formula & space group & system & theory & remark & result \\
\hline
YFe6Si6 & P6/mmm & (10-11) surface, 11.1 Å film & r2SCAN+rVV10 & - & electronic DOS in a window of about ±0.2 eV centered on the Fermi energy 0.477 states/eV per atom; DOS spin polarization near EF -19.79 %; highest spin moment of any atom 2.638 Bohr magnetons \\
LaAg4Al2 & - & (100) film, about 10 Å thick (on the ordered crystal's own axes), with Li for the outermost Ag & r2SCAN meta-GGA & - & electronic DOS in a window of about ±0.2 eV centered on the Fermi energy 0.538 states/eV per atom \\
Cr4AlTe8 & F-43m & (001)-oriented surface, thickness t = 11.1 Å & r2SCAN meta-GGA & - & electronic DOS in a window of about ±0.2 eV centered on the Fermi energy 0.224 states/eV per atom; DOS spin polarization near EF 66.81 %; highest spin moment of any atom 3.267 Bohr magnetons \\
HfNi3Zn2 & P-3m1 & (10-10) surface, 10.8 Å film & r2SCAN meta-GGA & - & electronic DOS in a window of about ±0.2 eV centered on the Fermi energy 0.577 states/eV per atom \\
CoNi2 & C2/c & (010) surface, 11.0 Å film & DFT (PBEsol) & - & electronic DOS in a window of about ±0.2 eV centered on the Fermi energy 1.275 states/eV per atom; DOS spin polarization near EF -75.46 %; highest spin moment of any atom 1.967 Bohr magnetons \\
potassium hexafluoroplatinate(V) & R-3m & (11-20)-oriented surface, thickness t = 7.6 Å & DFT (PBEsol) & - & electronic DOS in a window of about ±0.2 eV centered on the Fermi energy 1.644 states/eV per atom \\
FeRhSe2 & P-4m2 & two-dimensional structure, 3L & r2SCAN-L & - & electronic DOS in a window of about ±0.2 eV centered on the Fermi energy 0.444 states/eV per atom \\
Mg5Y & - & (101)-oriented film, thickness ≈ 13 Å, indexed as {301} in the underlying tetragonal cell, Ag substituted for the outermost Mg & HSE06 hybrid DFT & - & electronic DOS in a window of about ±0.2 eV centered on the Fermi energy 0.519 states/eV per atom \\
Lu2Cu2In & P4/mbm & (101)-oriented surface, thickness t = 9.8 Å & AM05 & doubtful & electronic DOS in a window of about ±0.2 eV centered on the Fermi energy 0.698 states/eV per atom \\
TaW4Mo & P21/m & (010)-oriented surface, thickness t = 8.9 Å & MS-PBEl & - & electronic DOS in a window of about ±0.2 eV centered on the Fermi energy 0.693 states/eV per atom \\
TiV2Ir & Ama2 & (110)-oriented surface, thickness t = 5.9 Å & r2SCAN+SOC & - & electronic DOS in a window of about ±0.2 eV centered on the Fermi energy 1.197 states/eV per atom \\
MgRhCoSi & F-43m & - & DFT-LDA & - & electronic DOS in a window of about ±0.2 eV centered on the Fermi energy 0.464 states/eV per atom; Fermi velocity averaged over the Fermi surface 3.358 10⁵ m/s \\
CaYTeSe & R3m & (11-20)-oriented surface, thickness t = 8.4 Å & MVS & - & electronic DOS in a window of about ±0.2 eV centered on the Fermi energy 0.530 states/eV per atom \\
Au2AgZn & P4/mmm & (110) surface, 10.4 Å film & LDA (VWN) & doubtful & electronic DOS in a window of about ±0.2 eV centered on the Fermi energy 0.233 states/eV per atom \\
PtNiCu6 & C2/m & (010)-oriented surface, thickness t = 7.3 Å & r2SCAN meta-GGA & doubtful & electronic DOS in a window of about ±0.2 eV centered on the Fermi energy 0.478 states/eV per atom \\
LaScP & I4/mmm & - & TASK & - & electronic DOS in a window of about ±0.2 eV centered on the Fermi energy 1.024 states/eV per atom \\
Hf6AgSb2 & P-62m & (10-10)-oriented surface, thickness t = 6.7 Å & HSE06 hybrid DFT & - & electronic DOS in a window of about ±0.2 eV centered on the Fermi energy 0.859 states/eV per atom \\
HfNbCSn & P63mc & (10-10) surface, 8.4 Å film & DFT (PBEsol) & - & electronic DOS in a window of about ±0.2 eV centered on the Fermi energy 0.716 states/eV per atom \\
Y4AgZn & P4/mmm & (110) surface, 10.0 Å film & DFT-LDA & - & electronic DOS in a window of about ±0.2 eV centered on the Fermi energy 1.375 states/eV per atom \\
TiNb2 & I4/mmm & (110) surface, 11.5 Å film & r2SCAN meta-GGA & - & electronic DOS in a window of about ±0.2 eV centered on the Fermi energy 1.549 states/eV per atom \\
W2Si3Ge & Amm2 & (010) surface, 6.9 Å film & optB88-vdW & doubtful & electronic DOS in a window of about ±0.2 eV centered on the Fermi energy 0.638 states/eV per atom \\
SrMgPt2Sn & I-4m2 & (100) surface, 8.7 Å film & r2SCAN+D3(BJ)+SOC & - & electronic DOS in a window of about ±0.2 eV centered on the Fermi energy 0.493 states/eV per atom \\
HfCoSi & Pnma & (010)-oriented surface, thickness t = 7.6 Å & r2SCAN+rVV10 & - & electronic DOS in a window of about ±0.2 eV centered on the Fermi energy 0.656 states/eV per atom \\
Co4PdAl5 & P4/mmm & (110)-oriented surface, thickness t = 4.0 Å & HISS & doubtful & electronic DOS in a window of about ±0.2 eV centered on the Fermi energy 0.361 states/eV per atom \\